{"compound": "clean amorphous InGaZnO4", "system": "surface Zn atom (bonded to 3 O, and to O of the adsorbate; 2.7 Å below the adsorbate-free surface's top heavy atom) beside intact adsorbed H2O2, surface coverage 0.86 nm⁻²", "method": "r²SCAN on r²SCAN+rVV10 geometries", "remark": "one small patch, and a learned potential made the glass; at best metastable, as a reacted form is lower", "Bader charge on Zn in the ground state [e]": 1.33, "Bader atomic charge q(Zn) in the core-hole final state, hole charge counted [e]": 1.92}